| compound | case | theory | remark | mean adsorption energy per F atom (F taken from gaseous HF minus ½ H2, negative if exothermic) [eV] |
|---|---|---|---|---|
| layer of atomic F on the Si-terminated C54-TiSi2(111) surface | axes a < b < c, 4.4 F atoms/nm² | RPBE on rescaled rev-vdW-DF2 geometries | the same calculation in rev-vdW-DF2 missed its lab check on pure metals; the clean surface is partly reconstructed; metastable, as a structure with another adatom moved lies lower | -0.96 |
| layer of atomic F on the Al/Ir-terminated IrAl(110) surface | fluorine coverage 9.8 nm⁻² | r²SCAN+rVV10 on rescaled rev-vdW-DF2 geometries | the same calculation in rev-vdW-DF2 missed its lab check on pure metals; the layer reconstructs the surface, and other reconstructions may be lower | -0.92 |
| a layer of atomic F on the Ru(0001) surface | 10.5 F atoms/nm² | r²SCAN+rVV10 on rescaled rev-vdW-DF2 geometries | the same calculation in rev-vdW-DF2 missed its lab check on pure metals | -0.42 |